Crystal	Symmetry	Method	Remark	Alloy formation enthalpy from the Pm3̄n parent compounds Hf₃Pt and Hf₃Co [meV per atom]
Hf₁₂Co₃Pt	Fm3̄	BEEF-vdW	doubtful: the cell and its end members may not have kept one structure	0.660